First-principles data

We ran r2SCAN + spin-orbit coupling on WO2F2 (Cmcm) and found that its spin splitting ΔEVB is 0.00 meV, its valence-band spin-splitting coefficient α is 0.00 eV Å, its spin-orbit-induced spin splitting in the conduction band is 0.00 meV and its spin-splitting coefficient α for conduction electrons is 0.00 eV Å. We ran r2SCAN + spin-orbit coupling on UAcTlO6 (P-31c) and found that its spin splitting ΔEVB is 0.00 meV, its valence-band spin-splitting coefficient α is 0.00 eV Å, its spin-orbit-induced spin splitting in the conduction band is 0.00 meV and its spin-splitting coefficient α for conduction electrons is 0.00 eV Å. We ran r2SCAN + spin-orbit coupling on NaFrF2 (P4/nmm) and found that its spin splitting ΔEVB is 0.00 meV, its valence-band spin-splitting coefficient α is 0.00 eV Å, its spin-orbit-induced spin splitting in the conduction band is 0.00 meV and its spin-splitting coefficient α for conduction electrons is 0.00 eV Å. We ran r2SCAN + spin-orbit coupling on HfAg2Tl2Se4 (C2/m) and found that its spin splitting ΔEVB is 0.00 meV, its valence-band spin-splitting coefficient α is 0.00 eV Å, its spin-orbit-induced spin splitting in the conduction band is 0.00 meV and its spin-splitting coefficient α for conduction electrons is 0.00 eV Å. When BiRb3Cl6 (P21/c) is calculated with r2SCAN + spin-orbit coupling, the spin splitting ΔEVB is 0.00 meV, the valence-band spin-splitting coefficient α is 0.00 eV Å, the spin-orbit-induced spin splitting in the conduction band is 0.00 meV and the spin-splitting coefficient α for conduction electrons is 0.00 eV Å. When HfY3Rb3S8 (R-3m) is calculated with r2SCAN + spin-orbit coupling, the spin splitting ΔEVB is 0.00 meV, the valence-band spin-splitting coefficient α is 0.00 eV Å, the spin-orbit-induced spin splitting in the conduction band is 0.00 meV and the spin-splitting coefficient α for conduction electrons is 0.00 eV Å. We ran r2SCAN + spin-orbit coupling on C6H6N10O10 (P21/c) and found that its spin splitting ΔEVB is 0.00 meV, its valence-band spin-splitting coefficient α is 0.00 eV Å, its spin-orbit-induced spin splitting in the conduction band is 0.00 meV and its spin-splitting coefficient α for conduction electrons is 0.00 eV Å. When WBa3O6 (C2/m) is calculated with r2SCAN + spin-orbit coupling, the spin splitting ΔEVB is 0.00 meV, the valence-band spin-splitting coefficient α is 0.00 eV Å, the spin-orbit-induced spin splitting in the conduction band is 0.00 meV and the spin-splitting coefficient α for conduction electrons is 0.00 eV Å.